Calculated properties

free-standing (101) slab of tetragonal (P42/nmc) Hf0.5Zr0.5O2 with 5 cation layers, uncapped, strained +3% along both in-plane axes, Hf and Zr each occupying every other cation plane, face indexed on a 3.6 × 3.6 × 5.2 Å lattice by PBEsol on r²SCAN+rVV10 geometries (remark: not checked against measurements; it may have no barrier to the lower form; only metastable) => surface energy per unit area (mean of both faces, relative to the equally strained crystal) 1.31 J m⁻², energy relative to the unstrained bulk monoclinic (P21/c) phase 539.7 meV per cation, vacuum level offset ΔE_vac (positive polar face minus negative polar face) -0.10 eV
a free-standing (001) film of 6 cation layers cut from tetragonal (P42/nmc) ZrO2, indexed on a 3.6 × 3.6 × 5.2 Å cell, with 1 × (O replaced by 2 Cl) on each face per 26 Å² cell by r²SCAN on r²SCAN+rVV10 geometries (remark: not checked against measurements; it may have no barrier to the lower form; only metastable) => surface energy per unit area (mean of both faces, relative to the crystal and free HCl and H2O at 0 K) 1.25 J m⁻², energy measured from bulk monoclinic (P21/c) and reservoirs of free HCl and H2O at 0 K 416.9 meV per cation, energy of the exchange reaction between the bare film and HCl, evolving H2O, per O replaced by 2 Cl (negative if exothermic) -0.210 eV, magnitude of the vacuum potential step across the slab 0.00 eV
a free-standing (111) film of 5 cation layers cut from cubic (Fm-3m) HfO2, at +3% biaxial strain, bare, held to its symmetry by r²SCAN+rVV10 (remark: not checked against measurements; keeps its phase only while its symmetry is held) => surface energy per unit area (mean of both faces, relative to the equally strained crystal) 1.61 J m⁻², energy relative to the unstrained bulk monoclinic (P21/c) phase 729.8 meV per cation, ΔE above the lowest-energy configuration found for the same film 122 meV per cation, magnitude of the vacuum potential step across the slab 0.00 eV